Computed values

Crystal; Space group; Theory; Wavelength (dip in reflectance) [nm]; Reflectance (dip in reflectance) [%]
monoclinic CsN2H6Te; C2/c; r2SCAN+rVV10; 600; 8
orthorhombic intermetallic Pd3Au4Al4; Immm; DFT (r2SCAN); 610; 54
TiNiRuIr; Pmmm; DFT (r2SCAN); 730; 61
orthorhombic intermetallic YPd2Bi; Pmmn; DFT (r2SCAN); 400; 39
Sc6PdAu5; Cmmm; DFT (r2SCAN); 500; 23
tetragonal intermetallic Sr2ScZn3Sn4; P-4m2; DFT (r2SCAN); 460; 47
MgTi8S16; P-3m1; r2SCAN+rVV10; 410; 23
monoclinic Y6Sb2Te3Se; C2/m; r2SCAN+rVV10; 660; 21
orthorhombic intermetallic WRh5; Cmmm; DFT (r2SCAN); 390; 70
Mg4RhAg3; P4/mmm; DFT (r2SCAN); 520; 66
Ba2Pt; P42/mnm; DFT (r2SCAN); 440; 17
rhombohedral cobalt gold germanide (Co2AuGe4); R-3m; DFT (r2SCAN); 400; 45
tetragonal intermetallic WPt2Cu; P4/mmm; DFT (r2SCAN); 560; 55
BaSrMgSn; F-43m; DFT (r2SCAN); 740; 46
tetragonal intermetallic ZrTa4Nb5; P4/mmm; DFT (r2SCAN); 550; 44
tetragonal intermetallic CaZr2Zn3; P4/mmm; DFT (r2SCAN); 390; 45
hexagonal zirconium aluminum boride (ZrAlB4); P6/mmm; DFT (r2SCAN); 450; 40
hexagonal intermetallic Li2Pd; P6/mmm; DFT (r2SCAN); 650; 56
orthorhombic intermetallic Sr3Ag4Sn4; Immm; DFT (r2SCAN); 620; 38
Y2Pd4Ga3Al; P-4m2; DFT (r2SCAN); 420; 36
orthorhombic intermetallic Sc3HfPt4; Pmmm; DFT (r2SCAN); 450; 13
hexagonal La10Si8N3; P-62m; DFT (r2SCAN); 510; 39
Zr3Ti3Ge2Si; P-62m; DFT (r2SCAN); 480; 39
CaAg2In; P63/mmc; DFT (r2SCAN); 520; 42
rhombohedral vanadium gallium carbide (V2GaC); R3m; DFT (r2SCAN); 480; 45
hexagonal intermetallic SrCo2Al9; P6/mmm; DFT (r2SCAN); 410; 55
orthorhombic intermetallic La6CuIn5; Cmmm; DFT (r2SCAN); 620; 55
orthorhombic intermetallic MgIrSn; Pnma; DFT (r2SCAN); 450; 35
orthorhombic Ni6Ca3Sb4As2; Immm; DFT (r2SCAN); 440; 35
Mg2TcGa3; R-3m; DFT (r2SCAN); 510; 44
tetragonal Sc4CSb2; I4/mmm; DFT (r2SCAN); 740; 30
Pt2Zn3In2; P63/mmc; DFT (r2SCAN); 430; 38